Computed values

cubic MgZn$_{3}$Se$_{4}$ (P$\bar{4}$3m, No. 215), interstitial aluminum atom (Al$_{i}$), atomically ordered alloy
functional: r2SCAN
distance between Al and its nearest neighbor Se in the +3 charge state: 2.39 angstrom